Q: What does DD-r2SCAN give for Cu_{La} in hexagonal lanthanum oxide (net spin 1 μB at charge -1 and 0 μB at charge -2) (remark: it has rearranged away from the named sites; one vibration describes it poorly; such values missed their lab check)?
A: The Huang–Rhys factor in charge state -1, starting from the geometry of charge state -2 is 59, the 1D effective phonon energy ħΩ, charge -1, -1/-2 CCD is 26 meV, the Huang–Rhys factor in charge state -2, starting from the geometry of charge state -1 is 86, the 1D effective phonon energy ħΩ, charge -2, -1/-2 CCD is 22 meV and the full width at half maximum of the emission band at 0 K for electron capture at charge -1 is 0.48 eV.

Q: What does DD-r2SCAN give for the F_{O}-Hᵢ complex in α-quartz silica (net spin 1 μB at charge +1 and 0 μB at charge 0) (remark: one charge is never the lowest (negative U); one vibration describes it poorly; such values missed their lab check)?
A: The Huang–Rhys factor in charge state +1, starting from the geometry of charge state 0 is 44, the 1D effective phonon energy ħΩ, charge +1, +1/0 CCD is 51 meV, the Huang–Rhys factor in charge state 0, starting from the geometry of charge state +1 is 82, the 1D effective phonon energy ħΩ, charge 0, +1/0 CCD is 52 meV and the full width at half maximum of the emission band at 0 K for electron capture at charge +1 is 0.67 eV.